{"formula": "Li1 Mg1", "sg": "Fd-3m", "case": "spin-orbit: if heavy", "xc": "linear response in r²SCAN", "dimensionless e-ph coupling constant": 0.33}